Formula	Symmetry	Theory	Result	measured
Zr3Te2	I4/mmm	optB86b-vdW	mass density 7.01 g/cm3; energy above the convex hull of competing phases 54 meV/atom; Fermi-level density of states 0.56 per eV per atom	-
LaAgO2	R-3m	DFT (r2SCAN)	mass density 5.96 g/cm3; energy above the convex hull of competing phases 22 meV/atom; E_coh per atom 5.48 eV per atom	-
W3Fe3C	Fd-3m	DFT (r2SCAN)	mass density 13.92 g/cm3; energy above the convex hull of competing phases 91 meV/atom; E_coh per atom 6.46 eV per atom; Fermi-level density of states 0.70 per eV per atom	-
Cu2GeSe2S	Cc	r2SCAN+rVV10	mass density 5.37 g/cm3; energy above the convex hull of competing phases 31 meV/atom; E_coh per atom 3.77 eV per atom	-
PbTiTeO6	P-31c	DFT (r2SCAN)	mass density 6.27 g/cm3; energy above the convex hull of competing phases -23 meV/atom; E_coh per atom 4.91 eV per atom	-
Ta3MoS8	R3m	r2SCAN+rVV10	mass density 6.47 g/cm3; E_coh per atom 5.78 eV per atom; Fermi-level density of states 0.322 per eV per atom	-
La15Cu16InO48	R3	r2SCAN+U	mass density 7.18 g/cm3; energy above the convex hull of competing phases 32 meV/atom	-
InRhO3 perovskite	-	DFT (r2SCAN)	mass density 8.00 g/cm3; energy above the convex hull of competing phases 47 meV/atom; E_coh per atom 4.60 eV per atom	-
DyNiGa2	Cmcm	DFT (r2SCAN)	mass density 8.83 g/cm3; energy above the convex hull of competing phases -20 meV/atom; Fermi-level density of states 0.36 per eV per atom	-
α-Cr2O3	-	DFT (r2SCAN)	mass density 5.24 g/cm3; energy above the convex hull of competing phases -154 meV/atom; E_coh per atom 5.53 eV per atom	density = 5.21 g/cm³ (eskolaite, 298 K), cohesive energy = 5.57 eV per atom (rhombohedral, atomization enthalpy at 298 K, thermochemical cycle)
Sc3ZrGe3	R3c	DFT (r2SCAN)	mass density 5.27 g/cm3; energy above the convex hull of competing phases 43 meV/atom; E_coh per atom 5.08 eV per atom; Fermi-level density of states 0.70 per eV per atom	-
AcBi3S6	P21/m	DFT (r2SCAN)	mass density 6.52 g/cm3; energy above the convex hull of competing phases 41 meV/atom; E_coh per atom 3.72 eV per atom	-
MgTeO4	P2_1/c	DFT (r2SCAN)	mass density 5.36 g/cm3; energy above the convex hull of competing phases -53 meV/atom; E_coh per atom 4.33 eV per atom	-
Mg3WO6	R3	DFT (r2SCAN)	mass density 5.58 g/cm3; energy above the convex hull of competing phases 20 meV/atom; E_coh per atom 5.78 eV per atom	-
Ca8Ge7SbO24	P-1	r2SCANh	mass density 5.20 g/cm3; energy above the convex hull of competing phases 107 meV/atom	-
LaZnPO	P4/nmm	r2SCAN+rVV10	mass density 5.84 g/cm3; energy above the convex hull of competing phases -114 meV/atom; E_coh per atom 5.18 eV per atom	-
V5Al2C3	R-3m	DFT (r2SCAN)	mass density 5.09 g/cm3; energy above the convex hull of competing phases 3 meV/atom; E_coh per atom 5.93 eV per atom; Fermi-level density of states 0.50 per eV per atom	-
Ru2Sn3	I-42m	DFT (r2SCAN)	mass density 7.96 g/cm3; energy above the convex hull of competing phases 181 meV/atom; E_coh per atom 4.44 eV per atom; Fermi-level density of states 0.85 per eV per atom	-
NaGaGe2O6	C2/c	r2SCAN+rVV10	mass density 4.94 g/cm3; energy above the convex hull of competing phases -13 meV/atom; E_coh per atom 4.94 eV per atom	-
MgIn2N2	R-3m	DFT (r2SCAN)	mass density 6.45 g/cm3; energy above the convex hull of competing phases 14 meV/atom; E_coh per atom 3.56 eV per atom	-
Sc8TiN6	R-3	r2SCAN+rVV10	mass density 3.97 g/cm3; energy above the convex hull of competing phases 51 meV/atom; E_coh per atom 6.26 eV per atom; Fermi-level density of states 0.35 per eV per atom	-
CaGd2O4	Pnma	DFT (r2SCAN)	mass density 7.02 g/cm3; energy above the convex hull of competing phases 75 meV/atom; E_coh per atom 6.57 eV per atom	-
In2SnSe4	C2/m	r2SCAN+rVV10	mass density 5.85 g/cm3; energy above the convex hull of competing phases 38 meV/atom; E_coh per atom 3.38 eV per atom	-
NaPd3B	Pm-3m	DFT (r2SCAN)	mass density 8.01 g/cm3; energy above the convex hull of competing phases 43 meV/atom; E_coh per atom 4.21 eV per atom; Fermi-level density of states 0.10 per eV per atom	-
orthorhombic MgSiN2	Pna2_1	DFT (r2SCAN)	mass density 3.16 g/cm3; energy above the convex hull of competing phases -216 meV/atom; E_coh per atom 5.36 eV per atom	density = 3140 kg/m³ (ceramic, 300 K)
InTi3N2	P6_3/mmc	DFT (r2SCAN)	mass density 6.25 g/cm3; energy above the convex hull of competing phases 19 meV/atom; E_coh per atom 5.78 eV per atom; Fermi-level density of states 0.55 per eV per atom	-
Al2MoO6	P4_2/mnm	r2SCAN+U	mass density 4.73 g/cm3; energy above the convex hull of competing phases 51 meV/atom	-
BiTiNbO6	Pna2_1	r2SCAN+U	mass density 6.66 g/cm3; energy above the convex hull of competing phases 12 meV/atom	-
Nb2CoGa3	P63/mmc	DFT (r2SCAN)	mass density 8.63 g/cm3; energy above the convex hull of competing phases -11 meV/atom; E_coh per atom 4.74 eV per atom; Fermi-level density of states 0.44 per eV per atom	-
Ba7CaBi16O48	P-31m	DFT (r2SCAN)	mass density 6.86 g/cm3; energy above the convex hull of competing phases 12 meV/atom; E_coh per atom 4.08 eV per atom	-
Hg4CdSe5	I-4m2	DFT (PBEsol)	mass density 7.58 g/cm3; energy above the convex hull of competing phases 2 meV/atom; Fermi-level density of states 0.01 per eV per atom	-
La2AgZn5	Cmcm	DFT (r2SCAN)	mass density 7.06 g/cm3; energy above the convex hull of competing phases 19 meV/atom; E_coh per atom 2.60 eV per atom; Fermi-level density of states 0.69 per eV per atom	-